compound, symmetry, functional, remark, effective mass of electrons [mₑ]
YTlPbI6, P312, r2SCAN+SOC, doubtful, 1.00
calcium disulfide, "C2/c, #15", r2SCAN, doubtful, 0.32
ordered BeSn₀.₅Si₀.₅P₂, "I-4, #82", r2SCAN, -, 0.33
ordered In₀.₁₂₅Ga₀.₅Al₀.₃₇₅As, "R3m, #160", PBEsol, -, 0.04
strontium thioaluminate, "I422, #97", PBEsol+SOC, -, 0.45
CaSc2SnO6, R3, LDA, -, 0.58
RbNaLi2Se2, P4mm, r2SCAN, -, 0.31
ZnIn₃PSe₄, "P1, #1", BEEF-vdW, -, 0.11
Zn2PBr, P-4m2, TASK, -, 0.35
Hg₂SbI₂, "P-1, #2", LDA, -, 0.27
Fr2ZnH4, I4/mmm, SOGGA, -, 0.29
PbSn4SeTe4, I4mm, N12, doubtful: the gap is so narrow that the bands may be inverted, 0.19
Mg5HgS2Te4, P3m1, PBEsol, -, 0.13
intermetallic NaSrCdBi, "F-43m, #216", mBJ, doubtful: the gap is so narrow that the bands may be inverted, 0.18
ordered CdS₀.₂Se₀.₈, "R3m, #160", HSE06, -, 0.12
YIn₂Cu₃O₆ (yttrium indium copper oxide), "C2/m, #12", r2SCAN, -, 0.61
SrScInSnO₆, "R3, #146", HSE06, -, 0.35
Zn4TeS3, Pm, OFR2, -, 0.19
ordered YCl₁.₅I₁.₅, "P-6, #174", r2SCAN, doubtful: it relaxed to a cell whose proportions differ from the given one's by over 8%, 1.01
Li₂CdSnSe₂Te₂, "C2, #5", PBEsol, -, 0.14
CuScAl₄O₈ (copper scandium aluminum oxide), "R3m, #160", AM05, -, 0.46
CuAgHgI₄ (copper silver mercury iodide), "I-4, #82", HISS, -, 0.32
SrGaAlS₄ (strontium gallium aluminum sulfide), "P4/nbm, #125", HSE06, -, 0.38
RbHgBiBr₃Cl₃, "P1, #1", PBEsol+D3(BJ), -, 0.89
RbCN, "Pmmn, #59", optB88-vdW, -, 1.06
Ba₂TcH₇ (barium technetium hydride), "Cm, #8", HISS+SOC, -, 0.83
Ca₂SnS₃ (calcium tin sulfide), "Immm, #71", PBEsol, doubtful, 0.48
RbIrS2, R3m, MVS, -, 0.47
CsCl₃ (cesium chloride), "R-3m, #166", PBEsol, -, 1.79
intermetallic LiZrPtIn, "F-43m, #216", AM05, -, 1.34
Fr2AgInCl6, Fm-3m, r2SCAN+D3(BJ), -, 0.30
Rb4AuI2Cl, P2/m, mTASK, doubtful, 0.97